Relaxed structures from a DFT study of these cases:
- N on Si's site with added H near the interface of nitrided SiO2 on Si(001)
- N on Si's site near the interface of nitrided SiO2 on Si(001)

They can include metastable forms and reference structures, such as a clean host or a free molecule. Learned potentials proposed many of the starting structures, and made any amorphous part.

A periodic cell (H6N10O79Si168), relaxed in r2SCAN:
263
Lattice="12.1738 0 0 0 12.1738 0 0.1774 0.0424 29.7856" pbc="T T T"
O 0.733 5.757 0.134
O 4.863 9.863 0.162
O 7.222 2.593 0.298
Si 10.707 11.716 0.326
Si 1.628 0.28 0.374
Si 8.77 3.047 0.565
O 1.285 3.393 0.623
Si 4.024 5.382 0.555
Si 10.773 7.888 0.598
Si 6.365 10.374 0.599
Si 5.791 1.914 0.672
Si 8.493 6.997 0.718
Si 3.419 9.282 0.712
Si 0.065 6.337 1.561
Si 9.792 1.254 1.731
Si 1.408 2.205 1.747
Si 10.932 9.879 1.814
Si 4.848 3.663 1.902
Si 8.602 4.969 1.884
Si 3.744 7.295 1.87
Si 7.339 8.643 1.889
Si 6.104 0.036 2.004
Si 2.416 10.927 1.97
Si 11.636 1.845 3.1
Si 10.543 5.448 3.096
Si 1.824 6.761 3.123
Si 8.022 0.621 3.218
Si 6.726 4.33 3.198
Si 5.543 7.926 3.234
Si 9.147 9.289 3.242
Si 0.581 10.309 3.248
Si 3.068 2.974 3.251
Si 4.234 11.644 3.299
Si 9.832 7.335 4.449
Si 12.188 0.031 4.535
Si 7.362 2.479 4.534
Si 11.034 3.651 4.522
Si 2.408 4.887 4.486
Si 6.123 6.114 4.596
Si 1.224 8.511 4.587
Si 4.879 9.762 4.569
Si 3.68 1.247 4.688
Si 8.556 11.029 4.659
Si 5.552 1.864 5.95
Si 9.185 3.083 5.894
Si 0.634 4.287 5.915
Si 4.244 5.497 5.88
Si 7.995 6.733 5.868
Si 11.571 7.93 5.926
Si 3.056 9.145 5.923
Si 6.7 10.388 5.941
Si 1.812 0.628 5.956
Si 10.4 11.617 5.963
Si 6.106 0.025 7.313
Si 9.759 1.264 7.293
Si 1.222 2.473 7.294
Si 4.883 3.693 7.273
Si 8.567 4.916 7.255
Si 12.182 6.111 7.281
Si 3.652 7.314 7.269
Si 7.348 8.546 7.259
Si 10.984 9.764 7.299
Si 2.437 10.963 7.29
Si 3.053 3.078 8.642
Si 6.72 4.315 8.613
Si 10.36 5.535 8.646
Si 1.832 6.724 8.649
Si 5.494 7.938 8.6
Si 4.26 11.588 8.646
Si 7.937 0.627 8.658
Si 11.571 1.868 8.655
Si 9.147 9.164 8.656
Si 0.633 10.355 8.669
Si 12.189 0.026 9.999
Si 3.628 1.238 9.992
Si 7.301 2.47 9.978
Si 10.952 3.706 9.98
Si 2.455 4.91 10.015
Si 6.112 6.143 9.975
Si 9.756 7.35 10.043
Si 1.22 8.531 10.044
Si 4.855 9.742 9.994
Si 8.531 10.973 10.033
Si 5.448 1.867 11.318
Si 9.128 3.097 11.324
Si 0.596 4.289 11.333
Si 1.825 0.627 11.386
Si 4.303 5.564 11.352
Si 7.9 6.748 11.376
Si 11.578 7.946 11.436
Si 3.037 9.144 11.406
Si 6.666 10.354 11.358
Si 10.383 11.578 11.366
Si 9.802 1.279 12.643
Si 6.011 0.026 12.658
Si 1.227 2.491 12.708
Si 4.872 3.715 12.679
Si 8.474 4.893 12.702
Si 12.165 6.061 12.749
Si 3.651 7.332 12.8
Si 7.265 8.551 12.771
Si 10.968 9.788 12.808
Si 2.375 10.96 12.774
Si 7.909 0.677 13.845
Si 2.989 3.36 14
Si 11.604 1.86 14.075
Si 6.677 4.252 14.097
Si 10.299 5.414 14.05
Si 1.877 6.444 14.091
Si 9.094 9.189 14.111
Si 4.182 11.654 14.085
Si 5.462 7.976 14.213
Si 0.608 10.325 14.254
Si 7.382 2.381 15.347
Si 9.672 7.252 15.343
Si 8.479 11.156 15.303
Si 3.68 1.445 15.356
Si 11.047 3.699 15.485
Si 5.961 5.99 15.511
Si 1.192 8.333 15.545
Si 12.21 0.112 15.585
Si 4.858 9.899 15.585
N 0.101 4.418 16.344
Si 5.702 1.333 16.601
Si 9.361 2.468 16.638
Si 10.095 0.024 16.676
O 2.857 4.686 16.714
Si 7.799 6.913 16.694
Si 6.556 11.245 16.69
Si 1.915 1.017 16.834
Si 11.344 7.984 16.798
Si 3.129 8.794 16.853
H 10.855 9.389 16.919
Si 4.102 5.705 16.99
O 7.179 8.454 16.994
O 3.6 7.246 17.127
Si 1.409 4.074 17.25
O 1.619 2.458 17.596
H 5.564 1.888 17.978
O 2.41 12.108 17.981
O 8.964 3.225 18.107
N 9.953 11.313 18.218
O 0.44 10.485 18.344
N 7.166 10.792 18.343
O 4.536 5.326 18.516
Si 7.033 9.086 18.493
N 2.991 9.432 18.496
Si 1.975 10.785 18.811
Si 8.392 6.658 18.979
Si 11.222 7.394 19.131
O 5.579 8.703 19.056
Si 11.21 10.537 19.147
Si 8.47 11.634 19.076
O 8.194 1.067 19.303
Si 1.115 5.135 19.334
O 8.163 8.263 19.356
Si 8.357 2.668 19.495
N 9.961 6.155 19.614
O 0.436 6.6 19.552
O 7.194 5.83 19.658
Si 4.1 8.78 19.675
H 11.94 3.259 19.946
O 6.923 3.273 19.986
Si 3.949 5.677 19.981
N 11.033 8.943 19.991
O 11.925 4.216 20.099
O 2.458 5.043 20.246
O 3.765 7.272 20.189
O 11.345 11.656 20.346
O 1.963 11.063 20.41
Si 10.312 4.792 20.642
O 8.764 11.111 20.594
Si 6.618 4.723 20.665
N 9.451 3.257 20.757
O 5.043 4.965 20.941
O 4.115 9.762 20.972
Si 10.101 11.622 21.386
Si 2.93 10.647 21.638
Si 10.801 8.963 21.733
O 7.479 4.962 22.026
O 9.868 0.86 22.055
O 10.666 5.293 22.143
O 9.5 8.132 22.222
Si 9.349 2.358 22.294
O 3.442 12.022 22.314
O 10.522 10.442 22.379
O 12.115 8.453 22.537
O 2.211 9.733 22.751
O 7.893 2.222 23.019
O 5.853 0.538 23.065
O 10.443 2.987 23.286
Si 11.076 4.454 23.488
O 5.542 5.547 23.532
Si 7.137 5.635 23.459
Si 4.319 0.351 23.562
O 0.507 4.38 23.569
O 7.55 7.191 23.605
Si 0.988 9.116 23.59
Si 8.848 8.164 23.721
Si 7.009 1.226 23.975
O 2.968 5.227 23.996
O 3.882 1.8 24.175
O 8.46 9.646 24.279
O 7.937 0.056 24.538
O 0.381 10.285 24.516
O 7.842 4.743 24.606
H 9.81 7.578 24.647
O 1.457 7.931 24.582
Si 1.638 4.626 24.695
Si 4.429 5.438 24.664
O 4.194 11.404 24.725
O 10.43 5.038 24.84
Si 8.769 10.996 25.14
O 10.319 11.47 25.069
O 6.224 1.962 25.23
Si 4.668 2.469 25.458
O 1.924 3.291 25.548
O 4.709 4.091 25.523
O 4.528 6.805 25.519
Si 9.071 4.637 25.653
Si 11.696 10.925 25.712
O 1.114 5.65 25.801
Si 0.936 7.224 25.944
O 5.41 9.396 25.882
Si 4.39 10.65 26.128
O 11.545 7.431 26.246
O 9.167 3.143 26.256
Si 5.312 7.871 26.463
O 0.393 12.053 26.469
O 3.01 9.982 26.679
O 8.387 10.769 26.691
O 8.837 5.675 26.847
O 6.79 7.332 26.757
N 3.805 2.049 26.911
O 11.298 9.881 26.872
Si 2.316 2.931 27.082
O 1.767 7.739 27.215
O 9.248 8.218 27.241
O 4.866 11.743 27.242
Si 10.848 8.413 27.32
O 10.828 1.463 27.488
Si 8.199 7.013 27.469
Si 9.438 2.257 27.597
O 1.18 2.01 27.726
Si 2.911 8.731 27.719
Si 12.278 0.825 27.759
N 8.258 1.052 27.84
H 7.295 1.364 27.826
O 4.359 7.98 27.773
O 2.338 4.251 28.045
Si 4.228 0.837 28.054
Si 8.457 11.549 28.112
O 9.558 3.306 28.843
O 11.37 8.121 28.805
O 9.876 11.313 28.884
O 2.962 0.407 28.973
O 5.37 1.463 29.011
O 7.956 6.793 29.035
O 7.3 10.863 29.012
H 5.104 5.625 29.175
O 2.576 9.195 29.215
N 0.231 0.088 29.339
Si 2.085 4.696 29.607

A periodic cell (H6N10O79Si168), relaxed in r2SCAN:
263
Lattice="12.1738 0 0 0 12.1738 0 0.1774 0.0424 29.7856" pbc="T T T"
O 0.732 5.76 0.131
O 4.861 9.863 0.166
O 7.22 2.595 0.3
Si 10.706 11.715 0.327
Si 1.626 0.281 0.372
Si 8.77 3.046 0.567
O 1.279 3.397 0.629
Si 4.021 5.382 0.554
Si 10.768 7.887 0.597
Si 6.364 10.373 0.601
Si 5.788 1.916 0.672
Si 8.487 7 0.723
Si 3.415 9.286 0.715
Si 0.062 6.338 1.559
Si 9.791 1.252 1.733
Si 1.406 2.205 1.746
Si 10.931 9.878 1.814
Si 4.845 3.664 1.902
Si 8.6 4.968 1.884
Si 3.74 7.295 1.868
Si 7.337 8.645 1.896
Si 6.102 0.038 2.003
Si 2.413 10.931 1.972
Si 11.635 1.842 3.101
Si 10.542 5.447 3.095
Si 1.822 6.76 3.122
Si 8.02 0.62 3.219
Si 6.725 4.329 3.198
Si 5.54 7.925 3.236
Si 9.147 9.289 3.245
Si 0.58 10.308 3.249
Si 3.066 2.973 3.251
Si 4.233 11.645 3.3
Si 9.831 7.333 4.449
Si 12.186 0.029 4.536
Si 7.36 2.477 4.534
Si 11.033 3.649 4.521
Si 2.406 4.886 4.486
Si 6.121 6.112 4.597
Si 1.223 8.509 4.586
Si 4.877 9.762 4.57
Si 3.679 1.246 4.689
Si 8.555 11.029 4.661
Si 9.185 3.081 5.893
Si 0.633 4.284 5.915
Si 4.242 5.494 5.88
Si 7.994 6.731 5.868
Si 11.571 7.927 5.926
Si 3.055 9.143 5.923
Si 6.699 10.386 5.942
Si 1.811 0.625 5.957
Si 5.551 1.862 5.951
Si 10.399 11.614 5.965
Si 6.105 0.022 7.314
Si 9.758 1.262 7.294
Si 1.22 2.471 7.295
Si 4.881 3.691 7.274
Si 8.566 4.913 7.254
Si 12.181 6.108 7.282
Si 3.651 7.311 7.269
Si 7.347 8.543 7.259
Si 10.985 9.761 7.299
Si 2.436 10.96 7.291
Si 3.052 3.075 8.643
Si 6.72 4.311 8.613
Si 10.359 5.529 8.647
Si 1.831 6.719 8.648
Si 5.494 7.934 8.599
Si 4.259 11.584 8.647
Si 7.937 0.623 8.658
Si 11.571 1.865 8.656
Si 9.149 9.159 8.655
Si 0.632 10.351 8.67
Si 12.189 0.022 10.001
Si 3.627 1.235 9.992
Si 7.302 2.467 9.978
Si 10.951 3.701 9.982
Si 2.454 4.906 10.016
Si 6.112 6.14 9.975
Si 9.755 7.344 10.043
Si 1.219 8.525 10.044
Si 4.855 9.737 9.993
Si 8.534 10.968 10.031
Si 5.449 1.861 11.317
Si 9.128 3.091 11.327
Si 0.597 4.284 11.334
Si 1.826 0.623 11.387
Si 4.304 5.559 11.352
Si 7.9 6.742 11.378
Si 11.578 7.938 11.435
Si 3.038 9.136 11.405
Si 6.67 10.346 11.354
Si 10.383 11.574 11.367
Si 9.804 1.275 12.647
Si 6.018 0.018 12.651
Si 1.227 2.486 12.711
Si 4.875 3.709 12.677
Si 8.473 4.887 12.705
Si 12.165 6.055 12.752
Si 3.652 7.325 12.802
Si 7.265 8.546 12.771
Si 10.966 9.78 12.804
Si 2.379 10.953 12.771
Si 7.91 0.67 13.847
Si 2.995 3.348 13.998
Si 11.604 1.86 14.081
Si 6.677 4.243 14.099
Si 10.299 5.407 14.053
Si 1.881 6.427 14.093
Si 9.092 9.188 14.113
Si 4.193 11.642 14.074
Si 5.464 7.967 14.215
Si 0.606 10.32 14.245
Si 3.695 1.428 15.341
Si 9.661 7.246 15.341
Si 8.482 11.153 15.31
Si 7.387 2.374 15.35
Si 11.049 3.701 15.498
Si 5.961 5.98 15.515
Si 1.202 8.329 15.53
Si 12.208 0.1 15.578
Si 4.867 9.895 15.585
N 0.108 4.434 16.339
Si 5.707 1.324 16.604
Si 10.095 0.034 16.678
Si 9.361 2.475 16.652
O 2.841 4.694 16.737
Si 7.798 6.898 16.707
Si 6.562 11.236 16.701
Si 1.928 0.99 16.804
Si 11.344 8.001 16.772
Si 3.134 8.791 16.842
H 10.866 9.408 16.899
Si 4.095 5.7 16.991
O 7.169 8.436 17.012
O 3.601 7.246 17.13
Si 1.399 4.047 17.255
O 1.636 2.432 17.54
H 5.557 1.882 17.977
O 2.435 12.092 17.959
O 8.941 3.231 18.106
N 9.953 11.322 18.219
O 0.445 10.494 18.346
N 7.169 10.779 18.357
O 4.542 5.328 18.516
Si 7.04 9.072 18.509
N 2.977 9.414 18.5
Si 1.983 10.792 18.807
Si 8.425 6.644 18.99
Si 11.155 7.448 19.105
O 5.588 8.67 19.089
Si 11.216 10.573 19.149
Si 8.471 11.641 19.086
O 8.193 1.07 19.306
Si 1.074 4.914 19.412
O 8.184 8.255 19.358
Si 8.369 2.677 19.513
O 0.544 6.676 19.527
N 10.019 6.171 19.605
O 7.241 5.817 19.684
H 1.289 7.292 19.652
Si 4.099 8.772 19.673
O 6.916 3.268 19.994
Si 3.941 5.662 19.977
N 11.049 8.964 19.991
O 11.948 4.31 20.159
O 3.673 7.264 20.152
O 2.46 5.018 20.263
O 1.975 11.059 20.406
O 11.356 11.674 20.353
Si 10.435 4.752 20.632
O 8.782 11.11 20.598
Si 6.633 4.716 20.681
N 9.447 3.272 20.764
O 5.056 4.998 20.94
O 4.109 9.741 20.976
Si 10.112 11.643 21.395
Si 2.936 10.646 21.641
Si 10.8 8.979 21.741
O 9.857 0.867 22.072
O 7.459 4.944 22.058
O 10.61 5.306 22.164
O 9.494 8.156 22.215
Si 9.355 2.379 22.289
O 3.456 12.017 22.312
O 10.541 10.458 22.382
O 12.125 8.455 22.518
O 2.208 9.733 22.75
O 7.896 2.232 23.022
O 5.858 0.546 23.064
O 10.438 2.992 23.305
Si 11.051 4.471 23.491
O 5.527 5.58 23.543
Si 7.125 5.64 23.476
Si 4.326 0.354 23.562
O 0.484 4.415 23.583
O 7.553 7.195 23.603
Si 0.986 9.115 23.592
Si 8.845 8.172 23.719
Si 7.014 1.239 23.974
O 2.954 5.235 23.999
O 3.879 1.8 24.172
O 8.455 9.654 24.277
O 7.93 0.064 24.547
O 0.372 10.278 24.518
O 7.811 4.756 24.638
H 9.818 7.592 24.637
O 1.45 7.925 24.577
Si 1.622 4.635 24.701
Si 4.412 5.447 24.671
O 4.2 11.405 24.724
O 10.408 5.045 24.855
Si 8.764 11.002 25.14
O 10.315 11.472 25.068
O 6.22 1.971 25.228
Si 4.664 2.473 25.455
O 1.914 3.295 25.545
O 4.699 4.096 25.519
O 4.504 6.808 25.538
Si 9.055 4.638 25.667
Si 11.688 10.924 25.714
O 1.124 5.655 25.825
Si 0.932 7.227 25.948
O 5.406 9.396 25.887
Si 4.393 10.655 26.129
O 11.539 7.434 26.242
O 9.151 3.141 26.264
Si 5.302 7.872 26.472
O 0.39 12.048 26.469
O 3.01 9.995 26.681
O 8.386 10.768 26.692
O 6.778 7.326 26.761
N 3.8 2.051 26.907
O 8.827 5.666 26.873
O 11.286 9.882 26.872
Si 2.31 2.932 27.077
O 1.756 7.762 27.215
O 9.238 8.214 27.236
O 4.869 11.749 27.242
Si 10.838 8.411 27.316
O 10.822 1.458 27.487
Si 8.187 7.011 27.475
Si 9.433 2.254 27.599
O 1.176 2.009 27.724
Si 2.905 8.746 27.723
Si 12.274 0.824 27.757
N 8.254 1.049 27.847
H 7.29 1.36 27.823
O 4.351 7.992 27.783
O 2.335 4.247 28.047
Si 4.226 0.842 28.052
Si 8.454 11.546 28.114
O 9.562 3.3 28.847
O 11.358 8.118 28.802
O 9.874 11.311 28.887
O 2.961 0.408 28.971
O 5.366 1.47 29.01
O 7.941 6.809 29.044
O 7.298 10.856 29.013
H 5.101 5.623 29.174
O 2.569 9.208 29.219
N 0.229 0.088 29.338
Si 2.081 4.696 29.606

A periodic cell (H6N10O79Si168, charge -1, net moment 1 μB), relaxed in r2SCAN:
263
Lattice="12.1738 0 0 0 12.1738 0 0.1774 0.0424 29.7856" pbc="T T T"
O 0.735 5.753 0.133
O 4.866 9.855 0.171
O 7.221 2.587 0.307
Si 10.706 11.709 0.33
Si 1.626 0.275 0.376
Si 8.771 3.038 0.569
O 1.278 3.393 0.637
Si 4.024 5.372 0.557
Si 10.771 7.879 0.6
Si 6.368 10.366 0.606
Si 5.791 1.907 0.677
Si 8.491 6.99 0.723
Si 3.419 9.278 0.717
Si 0.066 6.33 1.561
Si 9.793 1.245 1.737
Si 1.406 2.198 1.752
Si 10.935 9.871 1.816
Si 4.848 3.655 1.907
Si 8.603 4.96 1.887
Si 3.747 7.286 1.87
Si 7.343 8.636 1.897
Si 6.105 0.03 2.009
Si 2.418 10.924 1.973
Si 11.636 1.835 3.106
Si 10.547 5.437 3.095
Si 1.828 6.75 3.122
Si 8.024 0.612 3.225
Si 6.729 4.321 3.201
Si 5.547 7.915 3.238
Si 9.153 9.28 3.248
Si 0.586 10.299 3.249
Si 3.069 2.965 3.254
Si 4.236 11.637 3.304
Si 9.835 7.321 4.449
Si 12.194 0.02 4.536
Si 7.366 2.472 4.538
Si 11.036 3.643 4.528
Si 2.411 4.877 4.489
Si 6.128 6.103 4.602
Si 1.229 8.498 4.586
Si 4.882 9.752 4.569
Si 3.684 1.239 4.693
Si 8.563 11.02 4.665
Si 9.188 3.077 5.902
Si 0.639 4.275 5.919
Si 4.247 5.486 5.884
Si 8.002 6.72 5.874
Si 11.577 7.911 5.922
Si 3.061 9.131 5.922
Si 6.703 10.373 5.941
Si 1.816 0.618 5.96
Si 5.556 1.858 5.952
Si 10.412 11.607 5.966
Si 6.116 0.016 7.307
Si 9.78 1.26 7.294
Si 1.23 2.465 7.302
Si 4.888 3.686 7.28
Si 8.572 4.908 7.273
Si 12.188 6.097 7.287
Si 3.655 7.301 7.273
Si 7.345 8.53 7.262
Si 10.989 9.742 7.289
Si 2.442 10.948 7.286
Si 7.957 0.613 8.642
Si 6.719 4.31 8.629
Si 5.494 7.919 8.61
Si 9.15 9.149 8.646
Si 4.27 11.576 8.634
Si 11.585 1.869 8.672
Si 3.062 3.068 8.651
Si 10.373 5.522 8.663
Si 1.837 6.709 8.655
Si 0.636 10.325 8.656
Si 3.645 1.22 9.983
Si 7.336 2.453 9.957
Si 10.984 3.709 10.02
Si 2.462 4.9 10.028
Si 6.094 6.13 10.009
Si 9.753 7.345 10.04
Si 1.223 8.512 10.048
Si 4.86 9.736 9.987
Si 8.542 10.959 10.02
Si 12.19 12.167 9.976
Si 1.826 0.58 11.346
Si 5.497 1.83 11.284
Si 9.139 3.092 11.332
Si 6.682 10.332 11.344
Si 0.639 4.293 11.389
Si 4.281 5.536 11.405
Si 7.904 6.735 11.381
Si 11.572 7.941 11.435
Si 3.049 9.126 11.401
Si 10.387 11.57 11.357
Si 9.812 1.271 12.641
Si 4.933 3.646 12.648
Si 6.039 12.171 12.646
Si 1.235 2.407 12.673
Si 8.478 4.887 12.714
Si 12.159 6.089 12.785
Si 3.654 7.348 12.837
Si 7.278 8.541 12.769
Si 10.973 9.794 12.807
Si 2.383 10.941 12.763
Si 7.924 0.66 13.845
Si 3.118 2.993 13.929
Si 11.597 1.895 14.072
Si 6.683 4.236 14.111
Si 10.291 5.43 14.069
Si 1.747 6.841 14.125
Si 9.103 9.19 14.109
Si 4.228 11.55 14.063
Si 5.495 7.948 14.23
Si 0.583 10.436 14.254
H 2.687 4.234 14.611
Si 7.407 2.367 15.345
Si 8.514 11.152 15.309
Si 3.742 1.25 15.378
Si 9.668 7.269 15.355
Si 11.056 3.726 15.496
Si 5.966 5.973 15.534
Si 12.203 0.18 15.586
Si 1.133 8.567 15.617
Si 4.912 9.862 15.586
N 0.113 4.451 16.322
Si 5.754 1.291 16.607
Si 10.107 0.047 16.694
Si 9.375 2.48 16.653
O 2.811 4.785 16.728
Si 7.81 6.899 16.728
Si 6.601 11.219 16.696
Si 1.927 1.024 16.837
Si 11.304 8.046 16.824
Si 3.144 8.858 16.868
Si 4.071 5.754 16.999
O 7.164 8.431 17.024
H 10.738 9.422 16.952
O 3.598 7.307 17.092
Si 1.387 4.122 17.3
O 1.689 2.491 17.51
H 5.575 1.86 17.971
O 2.385 12.136 18.016
O 8.95 3.233 18.101
N 9.969 11.342 18.231
N 7.195 10.782 18.348
O 0.444 10.482 18.351
O 4.535 5.388 18.513
Si 7.05 9.077 18.522
N 3.022 9.477 18.513
Si 1.971 10.802 18.833
Si 8.442 6.654 19.016
Si 11.256 7.39 19.136
O 5.596 8.721 19.103
Si 8.483 11.652 19.088
Si 11.217 10.542 19.163
O 8.19 1.079 19.303
Si 1.024 5.081 19.417
O 8.19 8.266 19.37
Si 8.377 2.686 19.512
O 0.514 6.665 19.458
N 10.004 6.166 19.621
O 7.221 5.847 19.682
Si 4.108 8.793 19.7
O 6.921 3.284 19.97
Si 3.917 5.69 19.983
N 11.042 8.952 19.996
O 11.96 4.295 20.172
O 2.449 5.048 20.247
O 3.756 7.292 20.204
O 1.949 11.058 20.434
O 11.357 11.656 20.362
Si 10.457 4.752 20.621
O 8.775 11.122 20.603
Si 6.615 4.729 20.659
N 9.452 3.263 20.766
O 5.039 4.981 20.924
O 4.114 9.773 21.001
Si 10.114 11.633 21.4
Si 10.796 8.965 21.729
Si 2.919 10.648 21.657
O 7.444 4.938 22.044
O 9.867 0.855 22.089
O 10.597 5.297 22.172
O 9.486 8.145 22.217
Si 9.362 2.37 22.281
O 3.427 12.025 22.334
O 10.525 10.442 22.389
O 12.101 8.444 22.549
O 2.202 9.734 22.773
O 7.898 2.217 23.02
O 5.848 0.542 23.069
O 10.428 2.983 23.318
Si 11.045 4.462 23.485
O 5.524 5.569 23.547
Si 7.122 5.629 23.461
Si 4.316 0.357 23.567
O 0.478 4.402 23.596
O 7.548 7.183 23.612
Si 0.975 9.105 23.594
Si 8.843 8.16 23.714
Si 7.013 1.232 23.969
O 2.952 5.226 24.011
O 3.877 1.804 24.182
O 8.448 9.638 24.288
O 0.368 10.266 24.534
O 7.916 0.05 24.555
O 7.811 4.743 24.625
H 9.81 7.581 24.641
O 1.451 7.921 24.589
Si 1.617 4.627 24.704
Si 4.412 5.44 24.672
O 4.198 11.413 24.738
O 10.411 5.036 24.86
Si 8.755 10.989 25.14
O 10.306 11.466 25.081
O 6.224 1.966 25.23
Si 4.67 2.472 25.459
O 4.7 4.094 25.533
O 4.504 6.802 25.543
O 1.911 3.288 25.554
Si 9.052 4.631 25.655
Si 11.68 10.915 25.719
O 1.127 5.648 25.836
O 5.401 9.392 25.891
Si 0.932 7.22 25.951
Si 4.39 10.653 26.134
O 9.145 3.136 26.266
O 11.538 7.424 26.25
Si 5.298 7.867 26.473
O 0.382 12.041 26.477
O 3.007 9.993 26.69
O 8.379 10.758 26.697
O 6.774 7.328 26.775
N 3.804 2.045 26.913
O 8.815 5.657 26.865
O 11.28 9.876 26.884
Si 2.312 2.923 27.08
O 1.751 7.757 27.224
O 9.238 8.203 27.25
Si 10.838 8.403 27.321
O 4.87 11.739 27.255
O 10.825 1.462 27.498
Si 8.186 7 27.476
Si 9.431 2.252 27.599
O 1.181 1.999 27.732
Si 2.902 8.74 27.725
Si 12.273 0.819 27.761
N 8.255 1.043 27.848
H 7.292 1.35 27.794
O 4.348 7.986 27.786
Si 4.227 0.836 28.056
O 2.339 4.237 28.055
Si 8.454 11.54 28.114
O 9.558 3.297 28.85
O 11.362 8.11 28.807
O 9.873 11.31 28.891
O 2.963 0.402 28.978
O 5.366 1.462 29.018
O 7.945 6.79 29.046
O 7.302 10.853 29.021
H 5.104 5.608 29.177
O 2.571 9.201 29.225
N 0.229 0.082 29.343
Si 2.084 4.688 29.611
